Computed values

Q: What does HSE06 hybrid DFT give for Al2B2P3Sb [R3m] (remark: doubtful: it includes the strain energy of another functional's geometry)?
A: The ΔH_f is -0.23 eV per atom.

Task: estimate the SOGGA result for a substitutional iron impurity at the titanium site (Fe_Ti) in tetragonal titanium(IV) sulfide [I41/amd] (on 1 of 8 sublattice sites) (remark: doubtful: the moment doesn't fit the electron count, so bands are partly filled on this k-mesh).
Answer: total magnetic moment per cell 1.892 μB and largest local magnetic moment (spin contribution) 1.554 μB

Task: estimate the MGGAC result for a sheet of Zr2TaSnSe8 [Pm] (2 layers).
Answer: workfunction 5.60 eV

Q: What does r2SCAN meta-GGA give for a substitutional zinc impurity at the nickel site (Zn_Ni) in delta-Al3Ni2 (on 1 of 12 sublattice sites)?
A: The lattice parameter a is 4.020 angstrom, the lattice constant c is 4.884 angstrom, the mean dopant–neighbour distance over the 11 closest atoms is 2.599 angstrom and the per-atom volume change ΔV/V_0 is 1.358 %.